DFT results

Formula & Case & Theory & Remark & Quadrupole coupling C_Q of ¹¹⁵In [MHz] \\
\hline
underdense amorphous InGaZnO$_{4}$ of density 4.75 g/cm³ & In atom (bonded to 4 O and 1 H; to 5 O without the defect; 1.98 Å from the defect) at an O vacancy holding two H (charge 0; as two H on metals; the missing O was bonded to 2 In and 1 Ga; nearest metals Ga at 1.7 Å, In at 2.0 Å, In at 2.4 Å, Ga at 3.3 Å and Zn at 3.8 Å) & LAK on r²SCAN geometries & such values missed their lab check, which had only other elements; a learned potential made the glass & -129 \\